Simulation summary

Formula	Space group	Method	Result
tetragonal ordered Sr4.5Ca0.5Si3	No. 87	DFT (r2SCAN)	PDOS(EF) of strontium 4d orbitals per eV per atom of Sr 0.16; PDOS(EF) of calcium 3d orbitals per eV per atom of Ca 0.061; PDOS(EF) of silicon 3p orbitals per eV per atom of Si 0.24
monoclinic Ba2 Bi2 Pd1	No. 12	r²SCAN+rVV10	unscreened Drude plasma frequency ħω_p 1.95 eV; lowest principal unscreened plasma frequency 1.55 eV; lowest plasmon energy 10.68 eV; solar absorptance αs (opaque) 60 %; fraction of daylight transmitted by a 10-nm-thick film 33 %; width of the energy range where the principal components of Re ε differ in sign 0.00 eV
tetragonal Co1 Pt1 Ti2	No. 123	DFT (r2SCAN)	shortest Ti–Co bond length 2.58 angstrom; shortest Ti–Pt bond length 2.78 angstrom
tetragonal Ga1 In1 Pt5	No. 123	DFT (r2SCAN)	ε2^inter(0.5 eV) 62; ε2^inter(0.75 eV) 35; ε2^inter(1 eV) 26; ε2^inter(1.25 eV) 33; ε2^inter(1.5 eV) 33; ε2^inter(2 eV) 22
rhombohedral H6 O6 Rb2 Sn1	No. 148	hybrid DFT (HSE06)	calculated smallest direct band-gap energy Eg,dir 5.63 eV; calculated Eg (with SOC) 5.62 eV; calculated minimum direct band gap with spin-orbit coupling 5.62 eV
tetragonal Rh3 Ti4 V1	No. 139	DFT (r2SCAN)	V quadrupolar coupling magnitude 1.47 MHz; highest V NQR frequency 0.314 MHz
tetragonal As1 Ni5 Sc1	No. 123	DFT (r2SCAN)	volume-specific absorption cross-section σ_abs/V of a small sphere in H₂O (400–700 nm) 14 μm²/μm³; volume-specific absorption cross-section σ_abs/V of a small sphere in H₂O (700–1350 nm) 2.7 μm²/μm³
orthorhombic Al1 Pt1 Y1 Zn2	No. 44	DFT (r2SCAN)	PDOS(EF) of yttrium 4d orbitals per eV per atom of Y 0.82; PDOS(EF) of platinum 5d orbitals per eV per atom of Pt 0.26; PDOS(EF) of zinc 3d orbitals per eV per atom of Zn 0.013; PDOS(EF) of aluminum 3p orbitals per eV per atom of Al 0.54
monoclinic Cu1 Mg5	No. 12	DFT (r2SCAN)	width of the energy range where the principal components of Re ε differ in sign 0.00 eV; interband ε2 averaged over 800–2500 nm 58
monoclinic Ag2 S6 Ti1 V2	No. 12	r²SCAN shifted to the HSE06 gap	calculated absorption onset energy minus bandgap 0.09 eV; direct-transition absorption onset at α = 10 × 10⁴ cm⁻¹ 0.86 eV; 589 nm absorption coefficient due to k-conserving transitions 21 per μm; ideal solar cell efficiency for a 0.5 μm thick absorber with direct absorption only 18.3 %
monoclinic Cs2 Se6 U1 Y2	No. 12	r²SCAN+rVV10	volume per atom 34.6 A^3/atom
VPd6Au3	P21/m	DFT (r2SCAN)	density of electronic states at εF 0.64 per eV per atom